Relaxed structures from a DFT study of interstitial F at the threading edge (a-type) dislocation in GaN (P63mc)

They can include metastable forms and reference structures, such as a clean host or a free molecule. Learned potentials proposed many of the starting structures, and made any amorphous part.

The defect in the dipole's cell (FGa340N340, net moment 1 μB), relaxed in r2SCAN:
681
Lattice="27.1075 0 -0.0001 1.6682 27.6389 -0.0003 0 0 10.3674" pbc="T T T"
Ga 22.818 0.188 0.003
Ga 26.239 0.371 0.005
Ga 2.539 0.553 0.003
Ga 5.931 0.701 0.001
Ga 9.289 0.689 -0.001
Ga 24.468 2.943 -0.001
Ga 0.741 3.103 0
Ga 4.159 3.301 -0.001
Ga 7.617 3.465 0
Ga 27.403 8.527 -0.001
Ga 25.763 11.246 0.001
Ga 24.217 13.949 0
Ga 27.195 14.207 0.001
Ga 3.061 14.467 0
Ga 25.646 16.913 0.009
Ga 1.51 17.185 0.006
Ga 4.551 17.345 0.003
Ga 7.633 17.406 0
Ga 26.983 19.898 0.015
Ga 2.942 20.06 0.008
Ga 6.063 20.152 0.003
Ga 9.201 20.164 0
Ga 20.597 22.419 0.014
Ga 28.268 22.715 0.011
Ga 4.391 22.848 0.004
Ga 7.627 22.907 0.001
Ga 22.816 25.023 0.013
Ga 26.312 25.285 0.014
Ga 2.6 25.461 0.005
Ga 5.952 25.593 0.002
Ga 9.265 25.63 0
Ga 24.051 19.451 0.123
Ga 25.144 22.582 0.112
N 18.029 8.419 1.945
N 21.159 8.363 1.946
N 24.295 8.403 1.947
N 27.406 8.54 1.946
N 14.94 8.567 1.944
N 3.326 8.773 1.938
N 11.923 8.785 1.935
N 6.147 9.174 1.888
N 9.106 9.179 1.887
N 22.7 11.148 1.938
N 19.633 11.163 1.936
N 16.602 11.316 1.938
N 25.752 11.263 1.94
N 1.636 11.504 1.941
N 13.612 11.531 1.936
N 4.573 11.803 1.924
N 10.68 11.815 1.921
N 7.627 11.928 1.917
N 21.166 13.893 1.923
N 24.203 13.966 1.931
N 18.166 14.054 1.93
N 27.167 14.248 1.944
N 15.191 14.29 1.935
N 3.039 14.492 1.937
N 12.216 14.517 1.932
N 6.086 14.637 1.933
N 9.171 14.645 1.932
N 22.674 16.585 1.89
N 19.709 16.756 1.912
N 16.764 17.046 1.931
N 1.487 17.208 1.946
N 13.769 17.249 1.936
N 4.538 17.358 1.943
N 7.63 17.416 1.941
N 10.72 17.378 1.939
N 21.263 19.41 1.883
N 18.413 19.785 1.916
N 15.403 19.976 1.935
N 12.324 20.105 1.942
N 6.057 20.152 1.949
N 9.199 20.166 1.946
N 17.375 22.595 1.949
N 19.463 0.132 1.968
N 22.813 0.159 1.971
N 16.081 0.273 1.964
N 26.238 0.34 1.967
N 2.538 0.52 1.966
N 12.68 0.481 1.963
N 5.931 0.68 1.97
N 9.29 0.667 1.969
N 17.831 2.902 1.961
N 21.139 2.862 1.961
N 24.465 2.917 1.963
N 14.477 3.046 1.961
N 0.742 3.073 1.964
N 4.159 3.268 1.968
N 11.073 3.256 1.966
N 7.618 3.456 1.981
N 19.523 5.609 1.955
N 22.776 5.607 1.956
N 16.262 5.692 1.956
N 26.055 5.689 1.959
N 2.28 5.857 1.963
N 12.954 5.86 1.961
N 5.697 6.134 1.974
N 9.545 6.138 1.972
N 25.592 16.994 1.953
N 23.892 19.693 1.982
N 26.949 19.91 1.952
N 2.927 20.062 1.952
N 20.755 22.325 1.962
N 25.008 22.515 1.963
N 28.249 22.695 1.963
N 4.387 22.833 1.958
N 14.102 22.772 1.951
N 7.626 22.896 1.955
N 10.86 22.875 1.953
N 22.808 24.989 1.982
N 19.347 25.128 1.965
N 26.313 25.257 1.972
N 2.602 25.43 1.964
N 15.932 25.357 1.958
N 12.579 25.536 1.96
N 5.952 25.571 1.963
N 9.265 25.612 1.962
Ga 19.479 1.99 2.59
Ga 22.807 2.012 2.592
Ga 16.125 2.119 2.59
Ga 26.191 2.171 2.594
Ga 12.733 2.322 2.593
Ga 2.488 2.355 2.597
Ga 5.916 2.535 2.599
Ga 9.315 2.526 2.597
Ga 17.874 4.747 2.589
Ga 21.148 4.706 2.59
Ga 24.432 4.759 2.591
Ga 0.653 4.904 2.593
Ga 14.568 4.885 2.589
Ga 4.046 5.101 2.598
Ga 11.189 5.094 2.595
Ga 7.618 5.319 2.634
Ga 19.577 7.449 2.591
Ga 22.739 7.447 2.592
Ga 16.434 7.531 2.591
Ga 25.896 7.526 2.593
Ga 1.906 7.677 2.595
Ga 13.339 7.684 2.591
Ga 4.921 7.894 2.595
Ga 10.33 7.898 2.592
Ga 21.163 10.195 2.59
Ga 24.259 10.236 2.593
Ga 18.075 10.254 2.59
Ga 15.037 10.409 2.589
Ga 27.321 10.377 2.594
Ga 3.209 10.612 2.59
Ga 12.046 10.626 2.586
Ga 6.129 10.963 2.587
Ga 9.129 10.968 2.586
Ga 19.627 12.984 2.585
Ga 22.703 12.968 2.588
Ga 25.759 13.09 2.593
Ga 16.611 13.152 2.585
Ga 1.626 13.348 2.592
Ga 13.632 13.375 2.585
Ga 4.599 13.613 2.592
Ga 10.662 13.626 2.588
Ga 7.63 13.725 2.589
Ga 21.152 15.691 2.579
Ga 24.235 15.774 2.589
Ga 18.157 15.879 2.58
Ga 15.202 16.134 2.583
Ga 27.164 16.095 2.597
Ga 3.052 16.317 2.595
Ga 12.21 16.343 2.588
Ga 6.097 16.454 2.593
Ga 9.166 16.462 2.59
Ga 22.683 18.335 2.567
Ga 19.734 18.567 2.558
Ga 16.842 18.89 2.581
Ga 25.498 18.865 2.624
Ga 1.424 19.042 2.598
Ga 13.825 19.083 2.586
Ga 4.513 19.185 2.595
Ga 7.63 19.242 2.592
Ga 10.745 19.207 2.589
Ga 22.138 20.992 2.587
Ga 18.927 21.562 2.575
Ga 26.631 21.736 2.575
Ga 15.676 21.794 2.58
Ga 2.794 21.891 2.591
Ga 12.449 21.933 2.585
Ga 6.02 21.983 2.591
Ga 9.235 21.997 2.589
Ga 21.035 24.178 2.586
Ga 24.638 24.244 2.586
Ga 17.574 24.421 2.583
Ga 28.056 24.515 2.586
Ga 14.21 24.605 2.585
Ga 4.307 24.664 2.591
Ga 7.615 24.732 2.591
Ga 10.903 24.712 2.588
Ga 22.812 26.873 2.591
Ga 19.41 26.983 2.589
Ga 26.236 27.075 2.591
Ga 16.001 27.194 2.589
Ga 2.541 27.259 2.594
Ga 5.931 27.411 2.593
Ga 12.616 27.38 2.59
Ga 9.275 27.458 2.592
Ga 7.628 8.447 2.717
N 21.149 4.721 4.548
N 17.876 4.762 4.548
N 24.431 4.779 4.549
N 14.574 4.903 4.549
N 19.579 7.449 4.538
N 22.738 7.449 4.539
N 16.442 7.526 4.535
N 25.89 7.526 4.538
N 1.888 7.669 4.533
N 13.358 7.671 4.531
N 4.887 7.869 4.523
N 10.366 7.87 4.521
N 7.629 8.152 4.509
N 18.069 10.241 4.531
N 21.162 10.188 4.532
N 24.263 10.227 4.534
N 15.03 10.389 4.53
N 27.33 10.361 4.533
N 3.218 10.594 4.529
N 12.037 10.604 4.526
N 6.144 10.92 4.505
N 9.114 10.925 4.503
N 19.617 12.968 4.522
N 22.708 12.956 4.525
N 16.597 13.131 4.525
N 25.777 13.07 4.529
N 1.641 13.328 4.534
N 13.616 13.352 4.527
N 4.614 13.59 4.524
N 10.647 13.602 4.52
N 7.631 13.704 4.518
N 21.148 15.673 4.505
N 24.251 15.75 4.518
N 18.146 15.859 4.515
N 15.191 16.11 4.526
N 27.172 16.077 4.54
N 3.062 16.3 4.535
N 12.198 16.324 4.528
N 6.102 16.44 4.531
N 9.162 16.448 4.528
N 22.695 18.312 4.474
N 19.727 18.54 4.476
N 16.848 18.868 4.524
N 1.422 19.029 4.545
N 13.826 19.068 4.532
N 4.514 19.177 4.541
N 7.631 19.236 4.538
N 10.744 19.197 4.535
N 22.17 21.053 4.525
N 18.958 21.57 4.539
N 26.673 21.72 4.541
N 15.69 21.796 4.543
N 12.455 21.936 4.544
N 6.019 21.988 4.548
N 9.237 22.002 4.545
N 17.581 24.442 4.55
N 14.214 24.623 4.549
N 19.478 2.012 4.556
N 22.811 2.038 4.557
N 16.124 2.144 4.553
N 26.191 2.205 4.555
N 2.489 2.389 4.559
N 12.732 2.351 4.557
N 9.313 2.547 4.567
N 5.917 2.559 4.568
N 0.647 4.928 4.551
N 4.042 5.128 4.56
N 11.194 5.118 4.558
N 7.62 5.329 4.593
N 25.499 18.838 4.56
N 2.795 21.893 4.55
N 21.033 24.201 4.557
N 24.618 24.326 4.556
N 28.056 24.546 4.558
N 4.308 24.685 4.555
N 7.616 24.748 4.553
N 10.904 24.727 4.551
N 22.811 26.9 4.567
N 19.409 27.011 4.557
N 26.235 27.119 4.558
N 16.001 27.223 4.553
N 2.542 27.294 4.558
N 5.933 27.438 4.559
N 12.615 27.403 4.556
N 9.275 27.478 4.558
Ga 21.275 19.388 5.115
Ga 20.781 22.331 5.135
Ga 19.463 0.159 5.182
Ga 22.816 0.191 5.187
Ga 16.078 0.303 5.181
Ga 26.241 0.376 5.19
Ga 12.678 0.511 5.182
Ga 2.539 0.553 5.187
Ga 5.931 0.7 5.185
Ga 9.289 0.687 5.183
Ga 17.83 2.923 5.18
Ga 21.141 2.882 5.181
Ga 24.467 2.944 5.183
Ga 0.741 3.104 5.184
Ga 14.477 3.073 5.179
Ga 4.159 3.301 5.183
Ga 11.072 3.288 5.18
Ga 7.618 3.465 5.184
Ga 19.525 5.618 5.179
Ga 22.776 5.618 5.18
Ga 16.266 5.701 5.176
Ga 26.052 5.702 5.179
Ga 2.273 5.871 5.175
Ga 12.961 5.869 5.171
Ga 5.698 6.162 5.171
Ga 9.542 6.164 5.168
Ga 18.03 8.411 5.18
Ga 21.159 8.359 5.181
Ga 24.295 8.398 5.182
Ga 27.403 8.529 5.183
Ga 14.944 8.552 5.179
Ga 3.318 8.754 5.182
Ga 11.932 8.762 5.178
Ga 6.179 9.118 5.16
Ga 9.076 9.123 5.159
Ga 22.703 11.136 5.182
Ga 19.627 11.15 5.18
Ga 25.763 11.248 5.185
Ga 16.592 11.297 5.178
Ga 1.647 11.484 5.181
Ga 13.602 11.508 5.177
Ga 4.594 11.776 5.177
Ga 10.661 11.786 5.174
Ga 7.628 11.904 5.174
Ga 21.162 13.878 5.178
Ga 24.217 13.948 5.184
Ga 18.153 14.035 5.175
Ga 27.182 14.228 5.183
Ga 15.176 14.265 5.175
Ga 3.057 14.472 5.184
Ga 12.199 14.494 5.178
Ga 6.094 14.622 5.181
Ga 9.164 14.629 5.179
Ga 22.678 16.576 5.177
Ga 19.705 16.74 5.168
Ga 16.756 17.022 5.173
Ga 25.595 16.964 5.19
Ga 1.496 17.192 5.191
Ga 13.76 17.228 5.179
Ga 4.544 17.346 5.187
Ga 7.63 17.406 5.184
Ga 10.714 17.365 5.182
Ga 23.868 19.614 5.23
Ga 18.436 19.76 5.172
Ga 26.943 19.905 5.212
Ga 15.415 19.961 5.178
Ga 2.923 20.057 5.192
Ga 12.327 20.097 5.181
Ga 6.055 20.151 5.187
Ga 9.199 20.164 5.184
Ga 17.394 22.603 5.166
Ga 28.255 22.717 5.196
Ga 4.383 22.846 5.188
Ga 14.11 22.781 5.177
Ga 7.624 22.906 5.184
Ga 10.862 22.884 5.181
Ga 22.809 25.025 5.197
Ga 19.35 25.158 5.18
Ga 26.324 25.306 5.204
Ga 15.935 25.383 5.179
Ga 2.601 25.461 5.189
Ga 5.951 25.592 5.185
Ga 9.265 25.629 5.183
Ga 12.579 25.555 5.181
Ga 25.182 22.662 5.303
N 21.238 19.38 7.021
N 16.08 0.273 7.146
N 2.537 0.52 7.15
N 12.679 0.481 7.146
N 17.831 2.902 7.145
N 21.139 2.862 7.145
N 24.464 2.917 7.147
N 14.477 3.046 7.145
N 0.742 3.072 7.147
N 19.523 5.609 7.139
N 22.776 5.607 7.14
N 16.262 5.692 7.14
N 26.055 5.689 7.142
N 2.279 5.858 7.146
N 12.954 5.86 7.144
N 18.03 8.419 7.129
N 21.159 8.363 7.13
N 24.295 8.404 7.131
N 27.405 8.541 7.13
N 14.94 8.567 7.127
N 3.325 8.774 7.122
N 11.923 8.785 7.119
N 6.147 9.174 7.072
N 9.106 9.179 7.071
N 22.7 11.149 7.122
N 19.633 11.164 7.12
N 16.602 11.315 7.121
N 25.752 11.265 7.124
N 1.635 11.507 7.124
N 13.612 11.531 7.12
N 4.573 11.803 7.108
N 10.68 11.815 7.105
N 7.627 11.928 7.101
N 21.166 13.895 7.108
N 24.202 13.969 7.115
N 18.165 14.052 7.112
N 15.191 14.29 7.118
N 27.163 14.254 7.125
N 3.038 14.493 7.121
N 12.216 14.517 7.116
N 6.085 14.637 7.117
N 9.171 14.645 7.115
N 22.674 16.594 7.092
N 19.703 16.754 7.095
N 16.762 17.046 7.115
N 25.58 17.01 7.13
N 1.485 17.21 7.13
N 13.767 17.249 7.12
N 4.536 17.358 7.127
N 7.629 17.416 7.124
N 10.719 17.378 7.122
N 18.409 19.786 7.108
N 23.856 19.764 7.137
N 26.942 19.914 7.141
N 15.4 19.976 7.118
N 2.923 20.062 7.134
N 12.322 20.105 7.126
N 6.055 20.152 7.132
N 9.198 20.166 7.129
N 20.744 22.332 7.093
N 25.028 22.528 7.118
N 17.374 22.597 7.125
N 28.248 22.695 7.142
N 4.386 22.833 7.14
N 14.101 22.773 7.133
N 7.625 22.896 7.138
N 10.859 22.875 7.136
N 19.347 25.127 7.149
N 2.601 25.429 7.148
N 15.932 25.358 7.141
N 12.579 25.536 7.143
N 5.951 25.571 7.146
N 9.265 25.612 7.146
N 19.463 0.132 7.151
N 22.812 0.158 7.155
N 26.238 0.339 7.151
N 5.931 0.679 7.154
N 9.29 0.667 7.152
N 4.159 3.268 7.152
N 11.073 3.256 7.15
N 7.618 3.456 7.165
N 5.696 6.134 7.157
N 9.545 6.138 7.156
N 22.803 24.985 7.17
N 26.31 25.255 7.16
Ga 22.09 20.986 7.649
Ga 22.678 18.36 7.731
Ga 19.729 18.563 7.748
Ga 18.925 21.572 7.742
Ga 19.479 1.99 7.774
Ga 22.807 2.011 7.776
Ga 16.124 2.119 7.773
Ga 26.19 2.171 7.779
Ga 12.733 2.323 7.776
Ga 2.488 2.355 7.781
Ga 5.915 2.535 7.782
Ga 9.315 2.526 7.781
Ga 17.874 4.747 7.773
Ga 21.148 4.706 7.774
Ga 24.432 4.759 7.775
Ga 0.652 4.904 7.777
Ga 14.568 4.885 7.773
Ga 4.046 5.101 7.782
Ga 11.189 5.094 7.778
Ga 7.618 5.319 7.818
Ga 19.577 7.449 7.775
Ga 22.739 7.447 7.776
Ga 16.434 7.531 7.774
Ga 25.896 7.526 7.777
Ga 1.906 7.678 7.779
Ga 13.339 7.684 7.775
Ga 4.921 7.894 7.778
Ga 10.33 7.898 7.776
Ga 21.163 10.196 7.774
Ga 24.258 10.237 7.776
Ga 18.075 10.254 7.774
Ga 15.037 10.409 7.772
Ga 27.321 10.378 7.777
Ga 3.208 10.613 7.773
Ga 12.045 10.626 7.769
Ga 6.128 10.963 7.771
Ga 9.128 10.968 7.77
Ga 19.627 12.985 7.769
Ga 22.703 12.97 7.772
Ga 25.758 13.092 7.776
Ga 16.611 13.151 7.768
Ga 1.623 13.351 7.773
Ga 13.632 13.375 7.768
Ga 4.598 13.613 7.775
Ga 10.661 13.626 7.772
Ga 7.63 13.725 7.773
Ga 21.148 15.694 7.763
Ga 24.237 15.778 7.774
Ga 18.154 15.877 7.762
Ga 15.201 16.134 7.766
Ga 27.157 16.103 7.774
Ga 3.05 16.318 7.779
Ga 12.209 16.343 7.771
Ga 6.096 16.454 7.776
Ga 9.165 16.462 7.774
Ga 16.838 18.89 7.764
Ga 25.472 18.884 7.782
Ga 1.421 19.041 7.784
Ga 13.823 19.083 7.769
Ga 4.511 19.185 7.778
Ga 7.629 19.242 7.775
Ga 10.744 19.207 7.772
Ga 26.641 21.732 7.78
Ga 15.675 21.796 7.757
Ga 2.795 21.891 7.776
Ga 12.449 21.934 7.767
Ga 6.019 21.983 7.774
Ga 9.234 21.998 7.772
Ga 21.023 24.166 7.764
Ga 24.626 24.248 7.785
Ga 17.571 24.421 7.764
Ga 28.057 24.515 7.775
Ga 14.21 24.605 7.768
Ga 4.308 24.664 7.776
Ga 7.615 24.732 7.774
Ga 10.902 24.712 7.772
Ga 22.809 26.873 7.776
Ga 19.409 26.983 7.768
Ga 26.235 27.075 7.78
Ga 16.001 27.195 7.771
Ga 2.541 27.258 7.779
Ga 5.931 27.411 7.777
Ga 12.616 27.38 7.773
Ga 9.275 27.458 7.776
Ga 7.628 8.447 7.9
N 21.61 21.062 9.523
N 19.479 2.013 9.739
N 22.811 2.037 9.74
N 16.121 2.151 9.736
N 26.19 2.202 9.739
N 2.489 2.389 9.743
N 12.731 2.354 9.74
N 21.149 4.721 9.732
N 17.876 4.763 9.732
N 24.431 4.778 9.733
N 0.647 4.927 9.735
N 14.573 4.905 9.732
N 4.042 5.127 9.744
N 11.193 5.119 9.742
N 19.579 7.45 9.722
N 22.738 7.449 9.723
N 16.443 7.527 9.719
N 25.889 7.525 9.722
N 1.888 7.668 9.717
N 13.359 7.672 9.714
N 4.888 7.867 9.706
N 10.367 7.87 9.704
N 7.63 8.152 9.693
N 18.071 10.243 9.714
N 21.162 10.189 9.716
N 24.263 10.227 9.717
N 15.031 10.389 9.714
N 27.33 10.359 9.717
N 3.222 10.589 9.712
N 12.038 10.604 9.71
N 6.146 10.919 9.689
N 9.115 10.925 9.687
N 19.621 12.974 9.706
N 22.709 12.958 9.709
N 16.596 13.129 9.708
N 25.777 13.069 9.713
N 1.652 13.315 9.715
N 13.616 13.351 9.711
N 4.619 13.587 9.707
N 10.647 13.601 9.704
N 7.633 13.703 9.701
N 21.158 15.687 9.688
N 24.257 15.755 9.702
N 18.143 15.853 9.697
N 27.208 16.041 9.716
N 15.19 16.109 9.71
N 3.075 16.295 9.718
N 12.198 16.323 9.712
N 6.107 16.438 9.714
N 9.164 16.447 9.712
N 22.726 18.377 9.659
N 19.729 18.529 9.672
N 25.605 18.743 9.714
N 16.842 18.865 9.706
N 1.458 19.019 9.727
N 13.824 19.067 9.716
N 4.527 19.175 9.724
N 7.635 19.235 9.721
N 10.745 19.197 9.719
N 18.873 21.588 9.718
N 26.729 21.721 9.734
N 15.665 21.797 9.723
N 2.815 21.894 9.734
N 12.448 21.936 9.726
N 6.025 21.988 9.731
N 9.237 22.002 9.729
N 21.001 24.225 9.745
N 24.625 24.306 9.749
N 17.567 24.452 9.734
N 28.061 24.547 9.743
N 14.209 24.625 9.733
N 4.31 24.687 9.739
N 7.617 24.749 9.736
N 10.903 24.727 9.734
N 19.401 27.028 9.738
N 26.234 27.111 9.744
N 15.997 27.23 9.736
N 2.543 27.295 9.741
N 5.934 27.439 9.743
N 12.613 27.405 9.74
N 9.275 27.479 9.742
N 9.313 2.548 9.75
N 5.917 2.559 9.752
N 7.619 5.329 9.776
F 23.969 21.235 9.793
N 22.811 26.898 9.75
Ga 6.18 9.117 10.344
Ga 9.076 9.123 10.342
Ga 22.688 16.601 10.346
Ga 18.427 19.76 10.35
Ga 19.463 0.161 10.366
Ga 16.073 0.312 10.365
Ga 12.675 0.514 10.366
Ga 17.83 2.925 10.363
Ga 21.142 2.882 10.365
Ga 14.475 3.076 10.363
Ga 11.072 3.289 10.364
Ga 19.525 5.618 10.363
Ga 22.777 5.618 10.364
Ga 16.266 5.702 10.36
Ga 26.052 5.702 10.362
Ga 2.273 5.87 10.358
Ga 12.96 5.87 10.355
Ga 5.698 6.161 10.354
Ga 9.541 6.165 10.352
Ga 18.031 8.412 10.364
Ga 21.159 8.36 10.365
Ga 24.295 8.398 10.366
Ga 14.944 8.552 10.363
Ga 3.32 8.75 10.365
Ga 11.932 8.762 10.362
Ga 22.703 11.138 10.366
Ga 19.629 11.153 10.364
Ga 16.592 11.296 10.362
Ga 1.651 11.477 10.365
Ga 13.603 11.508 10.36
Ga 4.596 11.773 10.36
Ga 10.662 11.786 10.358
Ga 7.629 11.903 10.357
Ga 21.167 13.886 10.361
Ga 18.152 14.032 10.36
Ga 15.176 14.265 10.359
Ga 12.2 14.493 10.362
Ga 6.096 14.621 10.365
Ga 9.165 14.629 10.363
Ga 19.699 16.731 10.354
Ga 16.754 17.019 10.356
Ga 13.759 17.228 10.363
Ga 10.715 17.365 10.366
Ga 21.271 19.366 10.351
Ga 15.41 19.96 10.362
Ga 12.326 20.097 10.365
Ga 17.341 22.618 10.357
Ga 14.096 22.784 10.361
Ga 10.859 22.885 10.365
Ga 19.331 25.188 10.364
Ga 15.926 25.392 10.363
Ga 12.576 25.558 10.365
